When CoInSn4 (P4/mmm) (constrained to the CoAuSn4 lattice) is calculated with DFT (PBEsol), the intraband plasma frequency ωp (isotropic average) is 5.372 eV, the basal-plane Drude plasma energy ħω_p is 5.612 eV, the Drude plasma frequency for light polarized along c is 4.856 eV, the product of resistivity and electron mean free path, averaged over directions is 11.71 10⁻¹⁶ Ω m², the product of resistivity and electron mean free path in the ab plane is 10.78 10⁻¹⁶ Ω m² and the ρλ along the c-axis is 14.16 10⁻¹⁶ Ω m².
When Ca3MgN (Pm-3m) is calculated with DFT (PBEsol), the intraband plasma frequency ωp (isotropic average) is 3.575 eV, the product of resistivity and electron mean free path, averaged over directions is 16.43 10⁻¹⁶ Ω m², the Poisson's ratio (Voigt–Reuss–Hill average) is 0.226, the longitudinal wave velocity of the polycrystalline aggregate is 6.286 km/s, the transverse elastic wave velocity in the polycrystal is 3.740 km/s and the θD from the mean sound velocity is 425.8 K.